Relaxed structures from a DFT study of Ge on Si's site next to Ti on Si's site in SiC (P63mc)

They can include metastable forms and reference structures, such as a clean host or a free molecule. Learned potentials proposed many of the starting structures, and made any amorphous part.

A periodic cell (C80GeSi78Ti, charge -1, net moment 1 μB), relaxed in HSE06:
160
Lattice="-6.1558 10.6622 0 7.6948 -2.6655 -10.0772 -12.3116 -5.3311 0" pbc="T T T"
Si -6.158 -0.005 -10.072
Si -7.7 2.667 -10.072
Si -4.628 2.659 -10.075
Si -1.535 2.665 -10.066
Si -3.077 5.334 -10.066
Si -6.156 -5.33 -10.05
C -3.06 -5.324 -8.207
C -7.705 -2.66 -8.204
C -4.602 -2.653 -8.206
C -1.534 -2.662 -8.19
C 1.541 -2.664 -8.186
C 4.614 -2.677 -8.201
C -9.236 -0.001 -8.191
C -6.16 -0.002 -8.184
C -3.072 0.006 -8.19
C -0.003 0.003 -8.191
C 3.065 0.004 -8.201
C -10.772 2.654 -8.204
C -7.698 2.663 -8.184
C -4.621 2.661 -8.182
C -1.532 2.666 -8.179
C 1.539 2.665 -8.188
C -6.147 5.335 -8.189
C -3.076 5.333 -8.181
C 0.001 5.331 -8.189
C -6.153 -5.329 -8.142
Si -4.576 -6.237 -7.56
Si -3.075 -3.552 -7.562
Si 0.002 -3.553 -7.556
Si -6.151 -3.509 -7.56
Si -7.7 -0.889 -7.553
Si -4.611 -0.879 -7.559
Si -1.54 -0.885 -7.557
Si 1.532 -0.886 -7.554
Si 4.582 -0.908 -7.556
Si -9.236 1.774 -7.553
Si -6.158 1.775 -7.553
Si -3.076 1.781 -7.556
Si 0.003 1.777 -7.552
Si 3.081 1.775 -7.558
Si -7.684 4.444 -7.56
Si -4.614 4.439 -7.556
Si -1.536 4.445 -7.554
Si 1.539 4.443 -7.557
Si 0 7.112 -7.558
Si -3.079 7.104 -7.549
C -7.884 -6.328 -5.719
C -9.231 -3.557 -5.663
C -3.073 -3.55 -5.667
C -6.138 -3.368 -5.729
C -10.773 -0.889 -5.661
C -7.709 -0.872 -5.661
C -1.55 -0.884 -5.662
C 1.492 -0.888 -5.66
C -4.595 -0.843 -5.67
C -12.311 1.783 -5.663
C -9.225 1.757 -5.661
C -6.153 1.776 -5.661
C -3.067 1.792 -5.661
C 0.002 1.778 -5.658
C -10.602 4.367 -5.729
C -7.645 4.442 -5.671
C -4.607 4.431 -5.662
C -1.531 4.446 -5.659
C -6.156 7.107 -5.663
C -3.1 7.07 -5.657
Ti -6.193 -5.353 -5.186
Si -4.611 -2.62 -5.06
Si -9.191 5.315 -5.06
Si -10.768 -2.666 -5.038
Si -1.541 -2.665 -5.043
Si -7.682 -2.65 -5.045
Si -12.307 0.007 -5.038
Si -9.232 0.001 -5.038
Si -6.157 0.001 -5.045
Si -3.073 0.021 -5.039
Si -0.021 0.001 -5.035
Si 3.037 -0.014 -5.041
Si -10.751 2.67 -5.045
Si -7.691 2.665 -5.046
Si -4.616 2.662 -5.039
Si -1.531 2.674 -5.037
Si -6.134 5.329 -5.042
Si -3.08 5.313 -5.035
Si -4.622 7.995 -5.041
Si -1.571 7.97 -5.04
C -4.614 -2.6 -3.176
C -6.159 0.006 -3.153
C -10.772 2.667 -3.15
C -7.689 2.66 -3.154
C -9.175 5.301 -3.176
C -6.141 5.331 -3.152
C -7.696 7.997 -3.152
C -4.62 7.995 -3.151
C -9.257 -5.333 -3.147
C -10.773 -2.665 -3.147
C -7.694 -2.666 -3.15
C -12.309 0.001 -3.147
C -9.234 0 -3.149
C -3.072 0.014 -3.147
C -0.011 0.002 -3.145
C -13.863 2.647 -3.146
C -4.615 2.664 -3.148
C -1.535 2.67 -3.147
C -12.389 5.287 -3.084
C -3.076 5.321 -3.145
Si -7.708 -4.452 -2.514
Si -10.78 -4.444 -2.517
Si -12.31 -1.774 -2.514
Si -9.228 -1.777 -2.522
Si -6.16 -1.768 -2.525
Si -3.075 -1.764 -2.524
Si -13.853 0.883 -2.517
Si -10.769 0.894 -2.522
Si -7.694 0.889 -2.523
Si -4.619 0.889 -2.52
Si -1.54 0.897 -2.511
Si -12.326 3.548 -2.514
Si -9.227 3.547 -2.527
Si -3.076 3.55 -2.513
Si -15.392 3.553 -2.519
Si -6.155 3.554 -2.524
Ge -10.79 6.209 -2.534
Si -7.682 6.216 -2.524
Si -4.612 6.219 -2.521
Si -6.159 8.884 -2.522
C -10.778 -4.442 -0.624
C -12.313 -1.777 -0.617
C -9.23 -1.773 -0.629
C -6.154 -1.778 -0.626
C -13.852 0.884 -0.623
C -10.767 0.89 -0.629
C -7.693 0.89 -0.626
C -4.618 0.888 -0.626
C -1.541 0.893 -0.616
C -12.315 3.537 -0.608
C -15.391 3.554 -0.622
C -9.234 3.557 -0.627
C -6.158 3.556 -0.63
C -3.077 3.55 -0.617
C -13.867 6.225 -0.608
C -10.77 6.22 -0.558
C -7.694 6.22 -0.626
C -4.619 6.22 -0.629
C -9.233 8.883 -0.629
C -6.157 8.883 -0.629
Si -10.766 -2.662 -0.006
Si -7.695 -2.665 0.001
Si -12.305 0.005 -0.005
Si -9.232 0.002 -0.003
Si -6.155 -0.001 0
Si -3.08 -0.005 -0.003
Si -0.002 -0.004 -0.004
Si -10.773 2.666 0
Si -7.697 2.668 -0.003
Si -4.623 2.666 -0.003
Si -6.156 5.332 -0.001
Si -3.082 5.331 -0.003
Si -7.695 7.996 -0.002
Si -4.617 7.997 -0.001

A periodic cell (C80GeSi78Ti), relaxed in HSE06:
160
Lattice="-6.1558 10.6622 0 7.6948 -2.6655 -10.0772 -12.3116 -5.3311 0" pbc="T T T"
Si -6.156 -5.33 -10.068
Si -6.159 -0.003 -10.075
Si -7.699 2.665 -10.075
Si -4.625 2.661 -10.068
Si -1.531 2.663 -10.062
Si -3.077 5.338 -10.063
C -6.156 -5.33 -8.162
C -3.068 -5.328 -8.197
C -7.701 -2.661 -8.197
C -4.609 -2.658 -8.197
C -1.537 -2.663 -8.189
C 1.54 -2.665 -8.188
C 4.615 -2.674 -8.197
C -9.235 -0.001 -8.191
C -6.159 0 -8.187
C -3.074 0.005 -8.19
C -0.002 0.002 -8.19
C 3.069 0.003 -8.198
C -10.772 2.658 -8.197
C -7.696 2.664 -8.187
C -4.621 2.663 -8.182
C -1.533 2.665 -8.178
C 1.538 2.666 -8.189
C -6.15 5.333 -8.19
C -3.077 5.334 -8.179
C 0 5.331 -8.19
Si -4.592 -6.233 -7.571
Si -3.075 -3.552 -7.562
Si 0.001 -3.553 -7.557
Si -6.155 -3.525 -7.571
Si -7.698 -0.887 -7.557
Si -4.614 -0.879 -7.562
Si -1.54 -0.886 -7.558
Si 1.533 -0.888 -7.557
Si 4.591 -0.902 -7.572
Si -9.234 1.774 -7.557
Si -6.158 1.776 -7.554
Si -3.076 1.78 -7.555
Si 0.002 1.776 -7.552
Si 3.077 1.778 -7.56
Si -7.685 4.442 -7.562
Si -4.615 4.441 -7.556
Si -1.537 4.444 -7.554
Si 1.539 4.443 -7.558
Si -3.08 7.106 -7.552
Si 0 7.107 -7.56
C -7.809 -6.285 -5.706
C -9.236 -3.554 -5.664
C -3.075 -3.552 -5.666
C -6.153 -3.427 -5.703
C -10.773 -0.889 -5.662
C -7.704 -0.875 -5.662
C -4.605 -0.858 -5.671
C -1.545 -0.886 -5.663
C 1.513 -0.888 -5.663
C -12.312 1.776 -5.664
C -9.226 1.763 -5.662
C -6.154 1.777 -5.662
C -3.072 1.786 -5.662
C 0 1.777 -5.659
C -10.662 4.383 -5.704
C -7.662 4.44 -5.672
C -4.61 4.436 -5.663
C -1.535 4.444 -5.66
C -6.156 7.108 -5.663
C -3.091 7.088 -5.659
Ti -6.161 -5.334 -5.113
Si -4.603 -2.627 -5.054
Si -9.193 5.324 -5.054
Si -1.537 -2.663 -5.041
Si -7.705 -2.644 -5.039
Si -12.31 -0.001 -5.038
Si -9.235 0 -5.037
Si -6.157 0.005 -5.042
Si -3.073 0.015 -5.039
Si -0.013 0.001 -5.036
Si 3.046 -0.003 -5.04
Si -10.758 2.647 -5.039
Si -7.69 2.664 -5.042
Si -4.615 2.664 -5.039
Si -1.535 2.67 -5.037
Si 1.537 2.667 -5.037
Si -6.14 5.33 -5.041
Si -3.078 5.32 -5.037
Si -4.621 7.995 -5.039
Si -1.557 7.973 -5.038
C -4.614 -2.597 -3.175
C -6.159 0.008 -3.152
C -7.689 2.66 -3.153
C -9.173 5.3 -3.175
C -6.142 5.33 -3.152
C -7.696 7.997 -3.151
C -4.619 7.996 -3.151
C -9.252 -5.333 -3.15
C -10.773 -2.665 -3.147
C -7.696 -2.664 -3.148
C -12.31 0.001 -3.148
C -9.234 0 -3.149
C -3.073 0.014 -3.149
C -0.008 0.001 -3.147
C -13.861 2.652 -3.149
C -10.772 2.664 -3.149
C -4.615 2.666 -3.149
C -1.536 2.67 -3.148
C -12.374 5.295 -3.106
C -3.076 5.325 -3.148
Si -10.782 -4.443 -2.518
Si -7.72 -4.443 -2.513
Si -12.311 -1.775 -2.516
Si -9.234 -1.775 -2.517
Si -6.16 -1.762 -2.522
Si -3.071 -1.759 -2.522
Si -13.853 0.881 -2.517
Si -10.77 0.888 -2.517
Si -7.694 0.889 -2.52
Si -4.618 0.891 -2.52
Si -1.539 0.897 -2.516
Si -12.324 3.533 -2.512
Si -9.223 3.544 -2.522
Si -15.394 3.552 -2.519
Si -6.153 3.554 -2.522
Si -3.077 3.552 -2.516
Ge -10.765 6.224 -2.518
Si -7.676 6.217 -2.521
Si -4.611 6.219 -2.52
Si -6.157 8.885 -2.52
C -10.776 -4.442 -0.624
C -12.312 -1.777 -0.62
C -9.232 -1.774 -0.625
C -6.154 -1.777 -0.625
C -13.852 0.886 -0.624
C -10.77 0.89 -0.625
C -7.694 0.89 -0.625
C -4.618 0.889 -0.626
C -1.54 0.891 -0.619
C -12.313 3.546 -0.616
C -15.391 3.554 -0.624
C -9.234 3.556 -0.626
C -6.158 3.556 -0.628
C -3.078 3.552 -0.62
C -13.859 6.223 -0.616
C -10.77 6.221 -0.555
C -7.694 6.219 -0.626
C -4.618 6.22 -0.627
C -9.234 8.884 -0.628
C -6.157 8.884 -0.627
Si -10.769 -2.664 -0.005
Si -7.694 -2.663 0
Si -12.308 0.003 -0.004
Si -9.232 0.002 -0.001
Si -6.155 0.001 0
Si -3.079 -0.002 -0.005
Si -0.001 -0.003 -0.005
Si -10.771 2.666 0
Si -7.695 2.667 -0.002
Si -4.621 2.667 -0.005
Si -6.156 5.331 -0.001
Si -3.081 5.332 -0.004
Si -7.695 7.996 -0.002
Si -4.618 7.996 -0.002

A periodic cell (C80GeSi78Ti), relaxed in HSE06:
160
Lattice="-6.1558 10.6622 0 7.6948 -2.6655 -10.0772 -12.3116 -5.3311 0" pbc="T T T"
Si -6.156 -5.331 -10.07
Si -4.625 2.66 -10.07
Si -1.532 2.662 -10.064
Si -3.077 5.338 -10.065
C -6.156 -5.331 -8.163
C -3.069 -5.328 -8.199
C -7.702 -2.662 -8.198
C -4.61 -2.658 -8.198
C -1.537 -2.664 -8.191
C 1.539 -2.665 -8.189
C 4.614 -2.674 -8.199
C -9.236 -0.001 -8.192
C -6.159 -0.001 -8.189
C -3.075 0.004 -8.192
C -0.003 0.001 -8.191
C 3.068 0.003 -8.199
C -10.773 2.658 -8.199
C -7.697 2.663 -8.189
C -4.621 2.662 -8.183
C -1.533 2.664 -8.18
C 1.538 2.665 -8.19
C -6.151 5.333 -8.192
C -3.077 5.334 -8.181
C 0 5.33 -8.191
Si -4.592 -6.233 -7.573
Si -3.075 -3.552 -7.563
Si 0.001 -3.554 -7.559
Si -6.155 -3.526 -7.572
Si -7.699 -0.887 -7.558
Si -4.614 -0.88 -7.563
Si -1.54 -0.887 -7.559
Si 1.532 -0.888 -7.559
Si 4.591 -0.903 -7.574
Si -9.234 1.773 -7.558
Si -6.158 1.775 -7.556
Si -3.077 1.779 -7.557
Si 0.002 1.776 -7.554
Si 3.076 1.777 -7.562
Si -7.686 4.441 -7.564
Si -4.615 4.441 -7.557
Si -1.537 4.443 -7.556
Si 1.538 4.442 -7.559
Si -3.081 7.106 -7.554
Si -0.001 7.107 -7.562
C -7.809 -6.285 -5.708
C -9.236 -3.554 -5.665
C -3.075 -3.552 -5.668
C -6.153 -3.428 -5.705
C -10.773 -0.889 -5.664
C -7.704 -0.875 -5.664
C -4.605 -0.858 -5.673
C -1.545 -0.886 -5.664
C 1.512 -0.889 -5.664
C -12.312 1.776 -5.665
C -9.226 1.763 -5.664
C -6.154 1.777 -5.664
C -3.072 1.786 -5.663
C 0 1.777 -5.66
C -10.662 4.382 -5.705
C -7.663 4.439 -5.673
C -4.611 4.436 -5.664
C -1.535 4.444 -5.662
C -6.156 7.107 -5.665
C -3.091 7.088 -5.661
Ti -6.162 -5.334 -5.114
Si -4.604 -2.627 -5.056
Si -9.194 5.324 -5.056
Si -1.537 -2.664 -5.042
Si -7.705 -2.644 -5.04
Si -9.235 -0.001 -5.039
Si -6.157 0.004 -5.043
Si -3.073 0.015 -5.041
Si -0.013 0.001 -5.038
Si 3.046 -0.003 -5.041
Si -10.759 2.647 -5.04
Si -7.69 2.663 -5.044
Si -4.616 2.664 -5.041
Si -1.536 2.67 -5.039
Si 1.536 2.666 -5.039
Si -6.14 5.33 -5.042
Si -3.079 5.32 -5.038
Si 0.001 5.33 -5.039
Si -4.621 7.995 -5.041
Si -1.557 7.972 -5.04
C -9.252 -5.333 -3.151
C -4.615 -2.598 -3.177
C -9.234 0 -3.15
C -6.159 0.007 -3.154
C -3.073 0.013 -3.151
C -13.861 2.651 -3.151
C -10.772 2.664 -3.15
C -7.69 2.66 -3.154
C -4.615 2.665 -3.151
C -9.174 5.3 -3.177
C -6.142 5.33 -3.154
C -7.696 7.996 -3.153
C -4.62 7.995 -3.152
C -10.774 -2.665 -3.149
C -7.697 -2.664 -3.15
C -12.31 0 -3.149
C -0.008 0.001 -3.149
C -1.537 2.669 -3.149
C -12.375 5.295 -3.108
C -3.077 5.324 -3.149
Si -10.783 -4.443 -2.519
Si -7.721 -4.443 -2.514
Si -12.312 -1.776 -2.518
Si -9.235 -1.775 -2.519
Si -6.16 -1.763 -2.523
Si -3.072 -1.76 -2.524
Si -13.854 0.881 -2.519
Si -10.771 0.888 -2.519
Si -7.694 0.889 -2.522
Si -4.618 0.891 -2.522
Si -1.539 0.896 -2.517
Si -12.325 3.533 -2.514
Si -9.223 3.544 -2.524
Si -15.395 3.551 -2.521
Si -6.154 3.554 -2.523
Si -3.077 3.551 -2.518
Ge -10.765 6.224 -2.52
Si -7.676 6.217 -2.523
Si -4.612 6.218 -2.522
Si -6.158 8.885 -2.522
C -10.776 -4.442 -0.626
C -12.313 -1.777 -0.621
C -9.232 -1.775 -0.627
C -6.154 -1.777 -0.627
C -13.852 0.886 -0.625
C -10.77 0.889 -0.627
C -7.694 0.889 -0.626
C -4.618 0.888 -0.627
C -1.54 0.891 -0.621
C -12.314 3.545 -0.618
C -15.391 3.553 -0.626
C -9.234 3.556 -0.628
C -6.158 3.555 -0.629
C -3.078 3.552 -0.622
C -13.859 6.222 -0.618
C -10.77 6.221 -0.556
C -7.694 6.219 -0.627
C -4.618 6.22 -0.628
C -9.234 8.884 -0.629
C -6.157 8.883 -0.629
Si -10.77 -2.664 -0.006
Si -7.694 -2.664 -0.002
Si -12.309 0.003 -0.006
Si -9.233 0.001 -0.003
Si -6.156 0 -0.002
Si -3.08 -0.003 -0.006
Si -0.002 -0.003 -0.006
Si -13.854 2.662 0
Si -10.771 2.666 -0.002
Si -7.696 2.667 -0.003
Si -4.622 2.666 -0.007
Si -15.394 5.33 0
Si -6.156 5.331 -0.003
Si -3.081 5.332 -0.006
Si -7.695 7.996 -0.004
Si -4.618 7.996 -0.004
